Simulation summary

| crystal | space group | system | method | remark | result |
|---|---|---|---|---|---|
| Zr5Fe4Rh(101) | No. 123 | 9.3 Å slab | r²SCAN | - | total magnetic moment per atom 0.5 μ_B/atom |
| ZrTiTe4 | No. 10 | neutral zirconium antisite on the titanium site (Zr_Ti), 24-atom host supercell | rVV10 | - | electronic DOS in a window of about ±0.4 eV centered on the Fermi energy 0.460 states/eV per atom |
| Ga4Al2N5P | No. 8 | - | r²SCAN | - | computed largest gap near E_F 0.383 eV; computed energy gap between occupied and unoccupied states 0.383 eV |
| GaAl3Sb4 | No. 121 | neutral vacancy on the aluminum sublattice (V_Al) (site 2 of 2), 32-atom supercell, elemental reference states | PBEsol | doubtful | defect formation enthalpy ΔH_f 2.2 eV |
| LaRu2Ga3 | No. 191 | neutral vacancy on the lanthanum sublattice (V_La), 36-atom host supercell | r²SCAN | - | electronic DOS in a window of about ±0.4 eV centered on the Fermi energy 0.738 states/eV per atom |
| TiMoSi | P-62m | (10-10) surface, 11.9 Å film | HSE12s | - | computed energy gap 0.0 eV |
| TaWMoSe6 | No. 8 | neutral vacancy on the selenium sublattice (V_Se) (site 4 of 6), 27-atom host supercell | rVV10 | - | electronic DOS in a window of about ±0.4 eV centered on the Fermi energy 0.495 states/eV per atom |
| Li3Tl | Fm-3m | neutral Li vacancy (next to 8 Li), 32-atom cell, Li-rich | HSE06 | doubtful: it includes the strain energy of another functional's geometry | defect formation enthalpy ΔH_f 0.9 eV |
| CsAu2As | No. 63 | - | HSE06 | - | formation energy -0.4 eV/atom |
| Mg2Pb3S4Se(11-20) | No. 166 | 6.0 Å slab | LAK | doubtful: it includes the strain energy of another functional's geometry | E_surf 0.5 J/m^2 |
| Ag4TeSe5(110) | No. 87 | 12.3 Å slab | r²SCAN | - | E_surf 0.4 J/m^2 |
| Nb2WVS8 | No. 25 | neutral vanadium antisite on the niobium site (site 2 of 2), 24-atom supercell, elemental reference states | HSE06+D3(BJ) | doubtful: it includes the strain energy of another functional's geometry | defect formation enthalpy ΔH_f -0.3 eV |
| Heusler Co2MnGa(110) | - | 4.0 Å slab | PBEsol | - | E_surf 2.4 J/m^2 |
| Nb4SnSe8 | F-43m | - | PBEsol | - | formation energy -0.8 eV/atom |
| Ag2NiAlTe4 | No. 5 | - | SOGGA | - | electronic DOS in a window of about ±0.4 eV centered on the Fermi energy 0.633 states/eV per atom |
| MnS6F2 | No. 12 | 2D slab, thickness 1 layer | r2SCAN+D3(BJ) | not the ground state | CBM depth below vacuum 4.1 eV |
| Hf5S3Se5Te2 | No. 156 | bromine substitutional on selenium (Br_Se) (site 2 of 5), sublattice concentration 1/15 | r2SCAN+SOC | doubtful: it includes the strain energy of another functional's geometry | substitution energy 0.2 eV |
| Sr2MgAg3Bi4 | P-4m2 | - | HSE06 | - | electronic DOS in a window of about ±0.4 eV centered on the Fermi energy 0.119 states/eV per atom |
| Fe2Co5Ge | Pbam | (100) surface, 9.7 Å film | HSE06 | doubtful: it includes the strain energy of another functional's geometry | E_surf 1.9 J/m^2 |
| Na2CdSiSe4 | I-42m | - | PET-OMAD-S (machine-learned potential) | - | volume 23 A^3/atom |
| Sr3AsBi(100) | No. 59 | 7.2 Å slab | LDA | doubtful: it includes the strain energy of another functional's geometry | E_surf 0.8 J/m^2 |
| Mg3IrGa3Ge2 | No. 157 | - | r²SCAN | - | electronic DOS in a window of about ±0.4 eV centered on the Fermi energy 0.329 states/eV per atom |
| Ba2IrO4 | No. 139 | selenium substitutional on oxygen (Se_O) (next to 1 Ir), sublattice concentration 1/20 | r²SCAN | - | substitution energy 3.0 eV |
| SrMg2O3(010) | No. 71 | 8.3 Å slab | HISS+SOC | - | ionization potential 5.9 eV |
| PtSi2(001) | No. 58 | 12.5 Å slab | HSE12+SOC | - | computed energy gap 0.0 eV |
| Ni4ZrTi3 | I4/mmm | - | r²SCAN | - | electronic DOS in a window of about ±0.4 eV centered on the Fermi energy 1.050 states/eV per atom; spin polarization near the Fermi level 4.91 %; maximum local spin moment 0.822 μB |
| La6NSe3S2(010) | No. 12 | 6.1 Å slab | r²SCAN | - | E_surf 0.9 J/m^2 |
| La3In3Ga | No. 2 | neutral nitrogen in an interstitial position (N_i), 28-atom supercell, elemental reference states | r2SCAN+rVV10 | - | defect formation enthalpy ΔH_f -1.9 eV |
| Pt4Ag(001) | No. 12 | 17.9 Å slab | PBEsol | - | work function Φ 5.8 eV |
| ScPdAuZn | No. 216 | neutral palladium antisite on the zinc site (Pd_Zn), 32-atom host supercell | HSE06 | - | electronic DOS in a window of about ±0.4 eV centered on the Fermi energy 0.393 states/eV per atom |
| Hf2Sn2S5Se3 | No. 6 | neutral vacancy on the selenium sublattice (V_Se) (site 1 of 3), 24-atom host supercell | mBEEF | - | computed largest gap near E_F 0.758 eV; computed energy gap between occupied and unoccupied states 0.758 eV |
| SrSeO3(100) | No. 11 | 16.9 Å slab | HSE06 | - | computed E_g (direct) 5.229 eV |